Simulation summary

r2SCAN meta-GGA run on Mn2Fe5 (P-1) finished: E_form = 0.11 eV/atom
HSEsol run on GaScO3 (C2/m) finished: E_form = -2.94 eV/atom
r2SCAN meta-GGA run on WMg15Si16O48 (Cm) finished: E_form = -2.73 eV/atom
r2SCAN meta-GGA run on pyrochlore Os2Bi2O7, spin-paired calculation finished: E_form = -1.13 eV/atom
r2SCAN meta-GGA run on Pt5Mn2Ge (Pbam) finished: E_form = -0.58 eV/atom
HSE06 hybrid DFT run on Mo2Ba3O9 (Cm) finished: E_form = -2.56 eV/atom
r2SCAN meta-GGA run on SrTa2O6 (Pbam) finished: E_form = -3.27 eV/atom
r²SCAN+U run on CaCo15C16O48 (R-3) finished: E_form = -1.58 eV/atom
r²SCAN+rVV10 run on InBr (Cmcm) finished: E_form = -0.74 eV/atom [experiment: formation enthalpy -175.3 kJ/mol (298.15 K)]
HSE06 hybrid DFT run on Ga4NdLa3O12 (Pm) finished: E_form = -2.79 eV/atom
DFT (PBEsol) run on YTa3N6 (Ia-3) finished: E_form = -1.28 eV/atom
r2SCAN meta-GGA run on Sc31MoAg32 (Im-3m) finished: E_form = -0.23 eV/atom
r²SCANh run on Ga16ZnMg7Si8As32 (I-42m) finished: E_form = -0.44 eV/atom
r2SCAN meta-GGA run on Ga5CoNp (P4/mmm) finished: E_form = -0.40 eV/atom
r2SCAN meta-GGA run on L12 Pt3Hf finished: E_form = -1.15 eV/atom [experiment: Pt3Hf (P63/mmc): formation enthalpy -513 kJ/mol (298 K)]
DFT-LDA run on pyrite-type ZnSe2 finished: E_form = -0.34 eV/atom
r2SCAN meta-GGA run on MoThC2 (Pnma), spin-paired calculation finished: E_form = -0.34 eV/atom
r2SCAN meta-GGA run on Al3ZnCu6 (P21/m) finished: E_form = -0.20 eV/atom
r2SCAN meta-GGA run on Os4BaSb12 (Im-3) finished: E_form = -0.23 eV/atom
r²SCAN+U run on Ni4SrO8 (R-3m) finished: E_form = -1.26 eV/atom
r2SCAN meta-GGA run on GaZnNb4C2 (P-6m2) finished: E_form = -0.52 eV/atom
r²SCAN+rVV10 run on FeGa11Se30 (P1) finished: E_form = -0.44 eV/atom
r2SCAN meta-GGA run on Rh2Ca3P2 (Pbcm) finished: E_form = -1.10 eV/atom
r2SCAN meta-GGA run on Ti2SiC (P63/mmc) finished: E_form = -0.86 eV/atom
r2SCAN meta-GGA run on Cu3SrSi2 (P6/mmm) finished: E_form = -0.15 eV/atom
r2SCAN meta-GGA run on MoBi17Y6O36 (P1) finished: E_form = -1.88 eV/atom
r2SCAN meta-GGA run on Y2Nb2C3 (R-3m) finished: E_form = -0.54 eV/atom
HSE06 hybrid DFT run on Mn2Te3O8 (C2/c) finished: E_form = -1.34 eV/atom
r2SCAN meta-GGA run on Y3AsS2 (P-3m1) finished: E_form = -2.13 eV/atom
DFT (PBEsol) run on FeDy2N3 (Immm) finished: E_form = -1.33 eV/atom
r²SCAN+rVV10 run on InAsTe3 (R3m) finished: E_form = -0.16 eV/atom
r²SCAN+rVV10 run on CNSF5 (Pnma) finished: E_form = -1.12 eV/atom